{"compound": "Ti substituting on the Cu site at the (211) twin interface in the θ phase CuAl2", "system": "A = 0.74 nm² per solute", "method": "DFT-PBEsol", "remark": "not checked against measurements; a lower, rearranged form isn't counted", "solute binding energy at the most stable site relative to a substitutional site in bulk CuAl2, negative if bound [eV]": -0.62}